scalar-relativistic MP2 gives a single gas-phase pair of neutral In and Xe atoms (for the lowest-energy unrestricted determinant found) (remark: less sure, as one determinant describes the pair poorly; unlike r2SCAN's) an excess of α over β electrons at an interatomic distance of 0.6 Å of 3.
scalar-relativistic r²SCAN gives an isolated pair of neutral He and Cd atoms (lowest electronic state found, spin-unrestricted) an excess of α over β electrons at an interatomic distance of 0.07 Å of 2, an excess of α over β electrons at an interatomic distance of 0.1 Å of 2, an excess of α over β electrons at an interatomic distance of 0.125 Å of 2, an excess of α over β electrons at an interatomic distance of 0.15 Å of 2, an excess of α over β electrons at an interatomic distance of 0.2 Å of 2 and an excess of α over β electrons at an interatomic distance of 0.25 Å of 2.
scalar-relativistic MP2 predicts that an isolated pair of neutral Y and Nb atoms (lowest electronic state found, spin-unrestricted) (remark: unlike r2SCAN's) has an excess of α over β electrons at an interatomic distance of 0.3 Å of 2, an excess of α over β electrons at an interatomic distance of 1.3 Å of 2, an excess of α over β electrons at an interatomic distance of 1.4 Å of 2, an excess of α over β electrons at an interatomic distance of 1.5 Å of 2 and an excess of α over β electrons at an interatomic distance of 1.6 Å of 2.
scalar-relativistic CCSD(T) predicts that a single gas-phase pair of neutral P and Co atoms (for the lowest-energy unrestricted determinant found) (remark: less sure, as one determinant describes the pair poorly; unlike r2SCAN's) has an excess of α over β electrons at an interatomic distance of 1.8 Å of 2.
scalar-relativistic r²SCAN gives a single gas-phase pair of neutral Ni and I atoms (for the lowest-energy unrestricted determinant found) an excess of α over β electrons at an interatomic distance of 1.4 Å of 1, an excess of α over β electrons at an interatomic distance of 1.5 Å of 1, an excess of α over β electrons at an interatomic distance of 1.6 Å of 1, an excess of α over β electrons at an interatomic distance of 1.8 Å of 1, an excess of α over β electrons at an interatomic distance of 2 Å of 1 and an excess of α over β electrons at an interatomic distance of 2.2 Å of 1.
scalar-relativistic r²SCAN gives an isolated pair of neutral Ar and Zn atoms (lowest electronic state found, spin-unrestricted) an excess of α over β electrons at an interatomic distance of 0.5 Å of 2, an excess of α over β electrons at an interatomic distance of 0.6 Å of 2, an excess of α over β electrons at an interatomic distance of 0.7 Å of 0.00, an excess of α over β electrons at an interatomic distance of 0.8 Å of 0.00, an excess of α over β electrons at an interatomic distance of 0.9 Å of 0.00 and an excess of α over β electrons at an interatomic distance of 1 Å of 0.00.
scalar-relativistic r²SCAN predicts that a single gas-phase pair of neutral Al and Zn atoms (for the lowest-energy unrestricted determinant found) has an excess of α over β electrons at an interatomic distance of 1.2 Å of 3, an excess of α over β electrons at an interatomic distance of 1.3 Å of 3, an excess of α over β electrons at an interatomic distance of 1.4 Å of 3, an excess of α over β electrons at an interatomic distance of 1.5 Å of 3, an excess of α over β electrons at an interatomic distance of 1.6 Å of 1 and an excess of α over β electrons at an interatomic distance of 1.8 Å of 1.
scalar-relativistic r²SCAN gives a single gas-phase pair of neutral B and Ta atoms (for the lowest-energy unrestricted determinant found) (remark: spin-contaminated, so the true ground state's may differ) an excess of α over β electrons at an interatomic distance of 0.25 Å of 0.00, an excess of α over β electrons at an interatomic distance of 0.3 Å of 0.00, an excess of α over β electrons at an interatomic distance of 0.35 Å of 0.00, an excess of α over β electrons at an interatomic distance of 0.7 Å of 0.00 and an excess of α over β electrons at an interatomic distance of 0.8 Å of 0.00.
scalar-relativistic CCSD(T) predicts that a single gas-phase pair of neutral Ba and W atoms (for the lowest-energy unrestricted determinant found) (remark: less sure, as one determinant describes the pair poorly; unlike r2SCAN's) has an excess of α over β electrons at an interatomic distance of 2 Å of 2.
scalar-relativistic r²SCAN gives a single gas-phase pair of neutral N and Xe atoms (for the lowest-energy unrestricted determinant found) an excess of α over β electrons at an interatomic distance of 1.1 Å of 1, an excess of α over β electrons at an interatomic distance of 1.2 Å of 1, an excess of α over β electrons at an interatomic distance of 1.3 Å of 1, an excess of α over β electrons at an interatomic distance of 1.4 Å of 1, an excess of α over β electrons at an interatomic distance of 1.5 Å of 1 and an excess of α over β electrons at an interatomic distance of 1.6 Å of 1.
scalar-relativistic Hartree-Fock gives a single gas-phase pair of neutral Al and Co atoms (for the lowest-energy unrestricted determinant found) (remark: unlike r2SCAN's) an excess of α over β electrons at an interatomic distance of 0.5 Å of 2, an excess of α over β electrons at an interatomic distance of 1.1 Å of 4, an excess of α over β electrons at an interatomic distance of 1.2 Å of 4, an excess of α over β electrons at an interatomic distance of 1.3 Å of 4 and an excess of α over β electrons at an interatomic distance of 1.4 Å of 4.
scalar-relativistic r²SCAN predicts that a single gas-phase pair of neutral Xe and Cs atoms (for the lowest-energy unrestricted determinant found) (remark: spin-contaminated, so the true ground state's may differ) has an excess of α over β electrons at an interatomic distance of 0.9 Å of 1.
scalar-relativistic r²SCAN gives a single gas-phase pair of neutral Li and Zn atoms (for the lowest-energy unrestricted determinant found) an excess of α over β electrons at an interatomic distance of 0.3 Å of 3, an excess of α over β electrons at an interatomic distance of 0.35 Å of 3, an excess of α over β electrons at an interatomic distance of 0.4 Å of 3, an excess of α over β electrons at an interatomic distance of 0.45 Å of 3, an excess of α over β electrons at an interatomic distance of 0.5 Å of 3 and an excess of α over β electrons at an interatomic distance of 0.6 Å of 1.
scalar-relativistic CCSD(T) gives an isolated pair of neutral Zn and Se atoms (lowest electronic state found, spin-unrestricted) (remark: unlike r2SCAN's) an excess of α over β electrons at an interatomic distance of 0.5 Å of 0.00.
scalar-relativistic LDA gives a single gas-phase pair of neutral Li and Na atoms (for the lowest-energy unrestricted determinant found) (remark: unlike r2SCAN's) an excess of α over β electrons at an interatomic distance of 0.07 Å of 0.00, an excess of α over β electrons at an interatomic distance of 0.2 Å of 0.00, an excess of α over β electrons at an interatomic distance of 0.25 Å of 0.00 and an excess of α over β electrons at an interatomic distance of 0.4 Å of 0.00.
scalar-relativistic r²SCAN predicts that a single gas-phase pair of neutral Si and Sn atoms (for the lowest-energy unrestricted determinant found) (remark: the basis may hold a barely bound electron too tightly) has an excess of α over β electrons at an interatomic distance of 0.45 Å of 2.
scalar-relativistic r²SCAN predicts that a single gas-phase pair of neutral O and Tl atoms (for the lowest-energy unrestricted determinant found) has an excess of α over β electrons at an interatomic distance of 0.5 Å of 1, an excess of α over β electrons at an interatomic distance of 0.6 Å of 1, an excess of α over β electrons at an interatomic distance of 0.7 Å of 1, an excess of α over β electrons at an interatomic distance of 0.8 Å of 1, an excess of α over β electrons at an interatomic distance of 0.9 Å of 1 and an excess of α over β electrons at an interatomic distance of 1 Å of 1.
scalar-relativistic LDA predicts that a single gas-phase pair of neutral Na and Pb atoms (for the lowest-energy unrestricted determinant found) (remark: unlike r2SCAN's) has an excess of α over β electrons at an interatomic distance of 1.1 Å of 1.
scalar-relativistic r²SCAN predicts that a single gas-phase pair of neutral Ag and Ir atoms (for the lowest-energy unrestricted determinant found) has an excess of α over β electrons at an interatomic distance of 2.2 Å of 2 and an excess of α over β electrons at an interatomic distance of 2.4 Å of 2.
scalar-relativistic MP2 gives a single gas-phase pair of neutral N and Br atoms (for the lowest-energy unrestricted determinant found) (remark: less sure, as one determinant describes the pair poorly; unlike r2SCAN's) an excess of α over β electrons at an interatomic distance of 0.3 Å of 4.
scalar-relativistic ωB97M-V predicts that a single gas-phase pair of neutral Ni and Cd atoms (for the lowest-energy unrestricted determinant found) (remark: unlike r2SCAN's) has an excess of α over β electrons at an interatomic distance of 0.3 Å of 2 and an excess of α over β electrons at an interatomic distance of 1.8 Å of 2.
scalar-relativistic LDA predicts that a single gas-phase pair of neutral Mg and P atoms (for the lowest-energy unrestricted determinant found) (remark: unlike r2SCAN's) has an excess of α over β electrons at an interatomic distance of 0.4 Å of 3.
scalar-relativistic Hartree-Fock predicts that an isolated pair of neutral La and Hg atoms (lowest electronic state found, spin-unrestricted) (remark: unlike r2SCAN's) has an excess of α over β electrons at an interatomic distance of 1.5 Å of 3 and an excess of α over β electrons at an interatomic distance of 1.6 Å of 3.
scalar-relativistic r²SCAN predicts that an isolated pair of neutral Xe and Ta atoms (lowest electronic state found, spin-unrestricted) has an excess of α over β electrons at an interatomic distance of 1.6 Å of 3, an excess of α over β electrons at an interatomic distance of 1.8 Å of 5, an excess of α over β electrons at an interatomic distance of 2 Å of 5, an excess of α over β electrons at an interatomic distance of 2.2 Å of 5, an excess of α over β electrons at an interatomic distance of 2.4 Å of 5 and an excess of α over β electrons at an interatomic distance of 2.6 Å of 5.
scalar-relativistic LDA gives a single gas-phase pair of neutral Na and Rb atoms (for the lowest-energy unrestricted determinant found) (remark: unlike r2SCAN's) an excess of α over β electrons at an interatomic distance of 0.3 Å of 2, an excess of α over β electrons at an interatomic distance of 0.35 Å of 2, an excess of α over β electrons at an interatomic distance of 0.4 Å of 2, an excess of α over β electrons at an interatomic distance of 0.45 Å of 2, an excess of α over β electrons at an interatomic distance of 0.5 Å of 2 and an excess of α over β electrons at an interatomic distance of 0.6 Å of 2.
scalar-relativistic r²SCAN gives a single gas-phase pair of neutral N and Cl atoms (for the lowest-energy unrestricted determinant found) an excess of α over β electrons at an interatomic distance of 1.4 Å of 2.
scalar-relativistic r²SCAN gives an isolated pair of neutral B atoms (lowest electronic state found, spin-unrestricted) an excess of α over β electrons at an interatomic distance of 0.6 Å of 0.00, an excess of α over β electrons at an interatomic distance of 0.7 Å of 0.00, an excess of α over β electrons at an interatomic distance of 0.8 Å of 0.00, an excess of α over β electrons at an interatomic distance of 0.9 Å of 0.00, an excess of α over β electrons at an interatomic distance of 1 Å of 4 and an excess of α over β electrons at an interatomic distance of 1.1 Å of 4.
scalar-relativistic r²SCAN predicts that an isolated pair of neutral Mn and Cs atoms (lowest electronic state found, spin-unrestricted) (remark: spin-contaminated, so the true ground state's may differ) has an excess of α over β electrons at an interatomic distance of 2.8 Å of 4, an excess of α over β electrons at an interatomic distance of 3 Å of 4 and an excess of α over β electrons at an interatomic distance of 3.25 Å of 4.
scalar-relativistic PBE0 predicts that an isolated pair of neutral Hf and W atoms (lowest electronic state found, spin-unrestricted) (remark: unlike r2SCAN's) has an excess of α over β electrons at an interatomic distance of 0.45 Å of 4.
scalar-relativistic r²SCAN gives an isolated pair of neutral Ar and In atoms (lowest electronic state found, spin-unrestricted) an excess of α over β electrons at an interatomic distance of 0.6 Å of 1, an excess of α over β electrons at an interatomic distance of 0.7 Å of 1, an excess of α over β electrons at an interatomic distance of 0.8 Å of 1, an excess of α over β electrons at an interatomic distance of 0.9 Å of 1, an excess of α over β electrons at an interatomic distance of 1 Å of 1 and an excess of α over β electrons at an interatomic distance of 1.1 Å of 1.
scalar-relativistic Hartree-Fock gives a single gas-phase pair of neutral Ca and Cr atoms (for the lowest-energy unrestricted determinant found) (remark: unlike r2SCAN's) an excess of α over β electrons at an interatomic distance of 1.8 Å of 6 and an excess of α over β electrons at an interatomic distance of 2 Å of 6.
scalar-relativistic Hartree-Fock predicts that an isolated pair of neutral Sr and Cd atoms (lowest electronic state found, spin-unrestricted) (remark: unlike r2SCAN's) has an excess of α over β electrons at an interatomic distance of 0.3 Å of 4 and an excess of α over β electrons at an interatomic distance of 2.8 Å of 2.